Computed values

1. A15 Ta3Au [Pm-3n], -3% biaxial strain in the (110) plane: GGA-PBEsol (remark: doubtful) energy relative to the unstrained cell 31.35 meV/atom
2. KNa₂Cl₃ [Immm], +2% uniaxial strain along [100]: AM05 energy relative to the unstrained cell 0.915 meV/atom, uniaxial stress, positive in tension 0.553 GPa
3. AuCu3-type ThSn₃ [Pm3̄m], -2% biaxial strain in the (001) plane: r²SCAN (remark: doubtful) energy relative to the unstrained cell 3.807 meV/atom
4. ordered Mg₀.₅Cd₀.₅Co₂O₄ [F4̄3m], +0.75% biaxial strain in the (110) plane: CHGNet 0.3.0 (machine-learned potential) energy relative to the unstrained cell 0.433 meV/atom, mean in-plane stress, positive in tension 0.936 GPa
5. Sr₃HfTiO₇ [I4mm], -1.2% biaxial strain in the (001) plane: r²SCAN energy relative to the unstrained cell 4.424 meV/atom, mean in-plane stress, positive in tension -4.156 GPa
6. cubic BTO, +1.5% biaxial strain in the (110) plane: GGA-PBE energy relative to the unstrained cell 6.151 meV/atom, mean in-plane stress, positive in tension 4.886 GPa
7. hafnia [P3₁21], +1.5% shear strain between [11-20] and [1-100]: PET-MAD-S 1.6 (machine-learned potential) energy relative to the unstrained cell 8.309 meV/atom, shear stress 0.169 GPa
8. ordered Mg₀.₅Zn₀.₅WO₄ [P2], +1% uniaxial strain along [001], other dimensions held: GGA-PBEsol energy relative to the unstrained cell 0.780 meV/atom, uniaxial stress, positive in tension 2.765 GPa
9. gallium(II) sulfide [R3̄m], -2% uniaxial strain along [1-100]: DFT-LDA energy relative to the unstrained cell 2.778 meV/atom, uniaxial stress, positive in tension -2.145 GPa
10. Fe₂CoPt₅Ni₂ [P4mm], +1% biaxial strain in the (100) plane, other dimensions held: EAM (force field) energy relative to the unstrained cell 3.676 meV/atom, mean in-plane stress, positive in tension 4.538 GPa
11. Pb₂SnHfO₆ [R3m], -1.5% uniaxial strain along [11-20]: GGA-PBE energy relative to the unstrained cell 2.006 meV/atom, uniaxial stress, positive in tension -2.806 GPa
12. CoNiGeSi [P2₁], -1.5% biaxial strain in the (010) plane, other dimensions held: SevenNet-0 (machine-learned potential) energy relative to the unstrained cell 6.801 meV/atom, mean in-plane stress, positive in tension -6.434 GPa